r²SCAN run on NaBiMgS3 (space group P21/m) finished: distance to the next valence band = 0.21 eV
r2SCAN+rVV10 run on K2Pu2VS6 (space group C2/m) finished: spin polarisation of current = 100 %
r²SCAN run on Ti2CuSi2 (space group C2/m) finished: mean interband ε2 from 800 to 2500 nm = 30
r²SCAN run on Ca8Ag2Bi (space group C2/m) finished: states at the Fermi level per eV per atom of its element (Ca 3d) = 0.49, states at the Fermi level per eV per atom of its element (Ag 4d) = 0.031, states at the Fermi level per eV per atom of its element (Bi 6s) = 0.024, states at the Fermi level per eV per atom of its element (Bi 6p) = 0.17
r2SCAN shifted to the HSE06 gap run on monoclinic fergusonite-type HoNbO4 finished: refractive index at long wavelengths = 2.10, electronic permittivity = 4.42, refractive index at 589 nm = 2.15, birefringence at long wavelengths = 0.112, birefringence at 589 nm = 0.122, Abbe number = 37
r2SCAN+U run on K3CoO3 (space group P63/m) finished: mean electron effective mass = 26.00 m_e
r2SCAN+rVV10 run on CuZr2Te4 (space group Fd-3m) finished: elastic constant (C11) = 93.7 GPa, elastic constant (C12) = 52.8 GPa, elastic constant (C44) = 21.7 GPa
r2SCAN+rVV10 run on Cs3Pm2ErTe6 (space group C2/m) finished: nearest neighbours (Er–Te) = 3.08 Å, nearest neighbours (Pm–Te) = 3.16 Å, nearest neighbours (Cs–Te) = 3.76 Å